Calculations on the gas-phase reaction cyclo[CH(CH3)CH2CH2CH2CH2] → cyclo[C(CH3)CH2CH2CH2CH] + H2 with CCSD(T)//PBE0-D3(BJ) (remark: not checked against measurements) yield a molar reaction enthalpy at 298 K of 104.3 kJ/mol. With r2SCAN+rVV10, we obtain for bis(ethylcyclopentadienyl)ruthenium adsorbed on a full inhibitor layer of acetylacetone (enol) (bound by Hacac + OH* → C5H7O2* + H2O; 3.6 per nm²) on amorphous Al₂O₃ with 7.2 OH/nm² (cell footprint 1.11 nm²) (remark: not checked against measurements; crowded by its periodic images; one patch of a glass that a learned potential made; the slab has a lower form) an energy of molecular adsorption, with negative values meaning bound of -0.71 eV.